disilicon dinitride oxide (Cmc21), Ag interstitial migration, path: the lowest for long-range travel along one line, charge 0 / PBEsol (remark: the supercell may bias an open shell's anisotropy; not checked against measurements) / strain derivative of the migration barrier for biaxial strain in the (001) plane (tensile positive) -54 meV/% / strain sensitivity of the diffusion (migration) barrier, ∂E_m/∂ε, uniaxial stress along [100], tension positive -6 meV/%